Calculated properties

DFT-LDA predicts that O5 Ta2 (#12) (C2/m before relaxation) has a d_min(Ta–any atom) of 1.891 Å. PBE+D3(BJ) predicts that monoclinic TaTe2 (#12) has a d_min(Ta–any atom) of 2.671 Å. GGA-PBE predicts that M'-YTaO4 (P2/c) has a d_min(Ta–any atom) of 1.886 Å. r2SCAN meta-GGA predicts that Ta2S5 (P2/m) has a d_min(Ta–any atom) of 2.341 Å.